First-principles data

Calculations on Zr4Si3Sb5 (P-4m2) with r²SCAN yield an ε″ (interband, 3 eV) of 19 and an ε″ (interband, 5 eV) of 15.